DFT results

crystal	symmetry	functional	remark	result
VTa2N5	C2/m, monoclinic	r2SCAN meta-GGA	-	E_form -1.06 eV per atom
IrLa2CaO6	P21/c, monoclinic	r2SCAN meta-GGA	the magnetic order is undecided	net magnetization 0.10 μB/atom